Calculated properties

Formula  Space group  Case  Method  Remark  Result
RuFeIrSi  F-43m  (110) surface, 8.3 Å film  HSE06  -  density of states within about 0.2 eV of the Fermi level 0.354 states/eV per atom; spin polarisation near the Fermi level 8.76 %; largest spin moment on one atom 3.675 μB
silver tetrachloroaurate  -  point defect Hg_Ag in a sheet, on 1 of 6 sublattice sites  HSE06  -  calculated widest gap near the Fermi level 1.895 eV; calculated gap between filled and empty levels 0.000 eV
N5 Ta4(100) surface  I4/m, #87  6.8 Å thick film  r²SCAN  -  density of states within about 0.2 eV of the Fermi level 0.231 states/eV per atom
Ag1 Sc1 Te2  R3m, #160  neutral point defect V_Ag, 28-atom supercell, elemental reference states  LDA  doubtful: it includes the strain energy of another functional's geometry  formation energy 0.24 eV